Simulation summary

glassy InGaZnO4, O atom (bonded to 2 Ga and 1 Zn; 2.32 Å from the defect) at interstitial H (charge +1; as a hydroxyl; nearest metals Ga at 2.4 Å, Ga at 2.5 Å, Zn at 2.7 Å, Ga at 3.0 Å and Ga at 3.1 Å) | LAK on r²SCAN geometries (remark: such values missed their lab check; a learned potential made the glass) | quadrupole coupling C_Q of ¹⁷O 5.34 MHz
bare Al(111), C atom (bonded to 3 H and C; one of 2 alike) of intact adsorbed ZnEt2, coverage 0.91 per nm² | r²SCAN+rVV10 (remark: at best metastable, as a reacted form is lower) | shortest bond length C-H 1.09 Å | longest bond length C-H 1.10 Å | bond length C-C 1.52 Å | height above the adsorbate-free surface's top heavy atom 3.8 Å